[DFT-r2SCAN] scandium tin sulfide Sc₂Sn₂S₅, 2D slab, in the Sc₂Ge₂S₅ lattice: E_vac − E_F = 5.9 eV
[MS2] tungsten molybdenum telluride WMoTe₄, 2D slab: E_vac − E_F = 4.5 eV
[DFT-PBE] NbMoTe4, sheet, +1% biaxial strain in its plane: E_vac − E_F = 4.8 eV
[DFT-PBEsol] Fe₂SSe, 2D slab, uniaxial strain of -1.5% parallel to the shortest primitive vector (remark: doubtful: the k-mesh, or the interpolation on it, may be too coarse): E_vac − E_F = 4.5 eV